First-principles data

We ran DFT (PBEsol) on LiZn2ScSe4 (space group I-42m) (at 1.5 GPa) and found that its static dielectric constant is 9.4. When CaMgAgAlS4 (space group I-4, No. 82) is calculated with DFT (r2SCAN), the static dielectric constant is 7.1. When YInV2O8 (space group I-4, No. 82) is calculated with DFT (r2SCAN), the static dielectric constant is 17.9. We ran DFT (PBEsol) on Ga3AlP2As2 (space group Fmm2, No. 42) (+1.8% shear strain between [010] and [001]) (remark: doubtful) and found that its static dielectric constant is 13.2. When Sn2HfGeN4 (space group Cm, No. 8) (+1% uniaxial strain along [010]) is calculated with DFT (PBEsol), the static dielectric constant is 22.7. We ran DFT (PBEsol) on Li2InGaS3Se (space group P1, No. 1) and found that its static dielectric constant is 8.3. When Na2AlInH8 (space group Amm2, No. 38) is calculated with r2SCAN+D3(BJ)-ATM, the static dielectric constant is 7.1. When CsCl-type KH (space group Pm-3m) (-2.4% biaxial strain in the (001) plane) is calculated with DFT (PBEsol), the static dielectric constant is 9.5. We ran DFT (r2SCAN) on Rb2InScS4 (space group P2/m) and found that its static dielectric constant is 13.5. When K2CdGeCl6 (space group R3, No. 146) is calculated with DFT (PBEsol), the static dielectric constant is 19.6. We ran DFT (PBEsol) on CaPb4S5 (space group I4/m, No. 87) (remark: doubtful) and found that its static dielectric constant is 63.7. When KNaAl2Po3Te (space group C2, No. 5) is calculated with DFT (PBEsol) (remark: doubtful), the static dielectric constant is 18.2. When Al2GaAs3 (space group R3, No. 146) is calculated with DFT (PBEsol) (remark: doubtful), the static dielectric constant is 12.6. When Cs2SeI4 (space group I4/mmm, No. 139) (+1.5% biaxial strain in the (001) plane) is calculated with DFT (PBEsol), the static dielectric constant is 7.1. We ran DFT (PBEsol) on Li2HgBr4 (space group P-42m, No. 111) and found that its static dielectric constant is 7.3. When CdIn2S2Se2 (space group C2, No. 5) is calculated with DFT (r2SCAN), the static dielectric constant is 9.5.